Calculated properties

crystal & symmetry & system & method & remark & net moment [μB/atom] & lab value \\
\hline
VRuCuAu & Pmmm & - & PBEsol & - & 0.23 & - \\
TaTiCo4Al4 & Cmmm & - & LDA & - & 0.51 & - \\
Mn$_{4}$S$_{3}$Se & Cm & - & LDA & not the ground state & 2.40 & - \\
NbCoGa$_{2}$ & P4/mmm & uniaxial [100] strain of -1% & r2SCAN+rVV10 & - & 0.15 & - \\
Zr$_{3}$MnO & Pm-3m & - & SCAN+rVV10 & - & 0.55 & - \\
RbNa2Ce3S6 & C2/m & - & HSE03 & - & 0.25 & - \\
NiGaO3 & P63/mmc & -1% biaxial strain in the (11-20) plane & r²SCAN & - & 0.20 & - \\
Sr$_{2}$Mn$_{2}$OTe$_{2}$F$_{2}$ & I4/mmm & - & LDA+U & - & 0.00 & - \\
PtPdCoNi$_{3}$ & R3m & - & r2SCAN+rVV10 & - & 0.79 & - \\
Ni3NCl2I & Pm & - & PBEsol & - & 0.06 & - \\
Pt$_{7}$Ni & Fm-3m & - & r2SCAN+rVV10 & doubtful & 0.40 & - \\
B20 manganese silicide & - & under biaxial strain of +2.25% in the (001) plane & PBEsol & - & 0.47 & unstrained MnSi (P213): saturation moment per atom 0.2 μB (below Curie temperature) \\